Computed values

CaPdAlSi$_2$ (space group I-4m2, tetragonal), silicon-site gallium, 1 in 18 | AM05 | density of states N(E) averaged over approximately E$_F$ ± 0.4 eV 0.215 states/eV per atom
hexagonal ditantalum nitride (space group P-31m, trigonal), tantalum-site scandium, 1 in 18 | r2SCAN+rVV10 | density of states N(E) averaged over approximately E$_F$ ± 0.4 eV 0.285 states/eV per atom
La4SbN2 (space group Cmcm), Pr substituting for La (4-fold site), 12.5% Pr | mTASK (remark: doubtful: the cells may be in different spin or electronic states, so their differences needn't come from the stated change) | density of states N(E) averaged over approximately E$_F$ ± 0.4 eV 0.377 states/eV per atom | DOS spin polarization near E$_F$ 91.33 % | net magnetic moment of the simulation cell (spin only) 7.941 Bohr magnetons
Ru$_6$GaGe (space group P-6m2, hexagonal) | rev-vdW-DF2 (remark: doubtful: the average over energy may be far from the value at the Fermi level itself, and can even change the other way) | density of states N(E) averaged over approximately E$_F$ ± 0.4 eV 1.363 states/eV per atom
D022 VPt3 (space group I4/mmm) | DFT (r2SCAN) | density of states N(E) averaged over approximately E$_F$ ± 0.4 eV 0.827 states/eV per atom | DOS spin polarization near E$_F$ 36.75 % | highest spin moment of any atom 1.167 Bohr magnetons [measured: VPt3 (phase not stated): ordered moment = 1 μB (for V, 1.7 K, atomically ordered)]
Sr$_2$CaAg$_2$ (space group P4/mbm, tetragonal), neutral silver on the calcium site, 30-atom cell | DFT (r2SCAN) | density of states N(E) averaged over approximately E$_F$ ± 0.4 eV 0.629 states/eV per atom
La$_3$Rh$_9$P$_2$ (space group P-3m1, trigonal), neutral rhodium on the phosphorus site, 28-atom cell | DFT (r2SCAN) | density of states N(E) averaged over approximately E$_F$ ± 0.4 eV 0.815 states/eV per atom
Ta$_3$Nb$_5$N$_6$ (space group Amm2, orthorhombic) | hybrid DFT (HSE06) | density of states N(E) averaged over approximately E$_F$ ± 0.4 eV 0.285 states/eV per atom | E$_{mix}$ (ref. Nb$_4$N$_3$ and Ta$_4$N$_3$, both I4/mmm) 1.471 meV per atom
NbPdGe (space group Pnma, orthorhombic) | DFT (PBEsol) | density of states N(E) averaged over approximately E$_F$ ± 0.4 eV 0.597 states/eV per atom | Voigt–Reuss–Hill shear modulus 69.26 GPa | Hill-averaged Young's modulus 186.0 GPa | highest Γ-point phonon frequency of the simulation cell 271.3 cm^-1 | polycrystalline Poisson's ratio ν (Hill average) 0.343 | longitudinal wave velocity of the polycrystalline aggregate 5.471 km/s
Mg6IrPd2 (space group P-3m1), neutral Mg vacancy (next to 1 Ir, 3 Mg and 3 Pd), 36-atom cell | MS0 | density of states N(E) averaged over approximately E$_F$ ± 0.4 eV 0.390 states/eV per atom
RhPtSi (space group F-43m, cubic), neutral silicon monovacancy, 48-atom cell | hybrid DFT (HSE06) | density of states N(E) averaged over approximately E$_F$ ± 0.4 eV 0.332 states/eV per atom
NbPtSi (space group Pnma, orthorhombic) | optB88-vdW | density of states N(E) averaged over approximately E$_F$ ± 0.4 eV 0.574 states/eV per atom